First-principles data

TaWRu4Pt2 in I4/mmm by r²SCAN+rVV10 -> energy of formation -0.35 eV per atom
Fe2As2O7 in C2/m by rev-vdW-DF2 (remark: doubtful: it includes the strain energy of another functional's geometry) -> energy of formation -1.19 eV per atom
MgZn2Te3 in P31m by OFR2 -> energy of formation -0.62 eV per atom
MgIrGa in I4mm by DFT (LDA) -> energy of formation -0.40 eV per atom
AlZrCN in R3m by DFT-HSE06 -> energy of formation -0.86 eV per atom
PtNi2Si3 in P4/mmm by r²SCAN+rVV10 -> energy of formation -0.20 eV per atom
Ru3PdAl4 in Im-3m by LAK (remark: doubtful: it includes the strain energy of another functional's geometry) -> energy of formation -0.81 eV per atom
CaNi2Ga in P63/mmc by r²SCAN+rVV10 -> energy of formation -0.36 eV per atom
CaLaZn in I4mm by DFT-PBEsol -> energy of formation -0.15 eV per atom
LiCuSe in F-43m by DFT-HSE06 -> energy of formation -0.83 eV per atom
Zr2Zn3Ga in Pmm2 by DFT (LDA) -> energy of formation -0.46 eV per atom
Y6Al2C in Fm-3m by DFT-HSE06 (remark: doubtful: it includes the strain energy of another functional's geometry) -> energy of formation -0.42 eV per atom
Mn3Pb in P63/mmc by DFT-PBEsol -> energy of formation 0.42 eV per atom
Cu4O3 in I41/amd by r²SCAN+D3(BJ)-ATM -> energy of formation -0.63 eV per atom
MgPb2I6 in C2/m by HSE06+D3(BJ) -> energy of formation -1.16 eV per atom
Ba2Hg3Ga in Pmm2 by BEEF-vdW -> energy of formation -0.41 eV per atom
VFeBi in P63/mmc by DFT-HSE06 (remark: doubtful: the cell isn't fully relaxed) -> energy of formation 0.33 eV per atom
Pd2CuAl3 in P-3m1 by DFT-HSE06 -> energy of formation -0.80 eV per atom
SrGeF6 in Fm-3m by DFT-PBEsol -> energy of formation -3.07 eV per atom
MgSc2Zr in P4/mmm by DFT (LDA) -> energy of formation -0.05 eV per atom
ordered Mg0.75Cd0.25B2 in P6/mmm by DFT-PBEsol -> energy of formation 0.03 eV per atom
CuAlSeS in Cm by MS-B86bl -> energy of formation -0.53 eV per atom
ordered Cd0.5Zn0.5O in I-42d by DFT-r2SCAN -> energy of formation -1.39 eV per atom
La3ZnN in P4/mmm by DFT (LDA) -> energy of formation -0.78 eV per atom
CsIrSe2 in R3m by DFT (LDA) (remark: doubtful: it includes the strain energy of another functional's geometry) -> energy of formation -0.63 eV per atom
PbSnSe2 in P4/nmm by PBEsol+SOC (remark: doubtful: it includes the strain energy of another functional's geometry) -> energy of formation -0.46 eV per atom
TaNbW2 in Fm-3m by optB88-vdW -> energy of formation -0.08 eV per atom
Ba2PbGeO6 in P21 by DFT-HSE06 (remark: doubtful: it includes the strain energy of another functional's geometry) -> energy of formation -1.97 eV per atom
MgZn3S3Se in R3m by DFT (LDA) -> energy of formation -0.98 eV per atom
NaLi3Be2S4 in Cm by optB88-vdW (remark: doubtful: it includes the strain energy of another functional's geometry) -> energy of formation -1.34 eV per atom
In2AlGaSe6 in P1 by PET-OMat-S (machine-learned potential) -> energy of formation -0.62 eV per atom
SrCaSn2TeS3 in Pm by DFT-HSE06 -> energy of formation -1.20 eV per atom